Calculated properties

| Formula | Space group | Theory | Energy of mixing from Ag2GeS3 and Ag2GeTe3 in the Cmc21 structure [meV/atom] |
|---|---|---|---|
| Ag$_{2}$GeTe$_{2}$S | Cmc2$_{1}$, no. 36 | r2SCAN+SOC | 33.4 |